Computed values

MeOH adsorbed on β-Si3N4(0001) with 6.0 F and 6.0 NH per nm², coverage 0.67 × 10¹⁴ cm⁻², molecular state | r2SCAN+rVV10 (remark: not checked against measurements) | ΔE_ads (negative means binding): -0.53 eV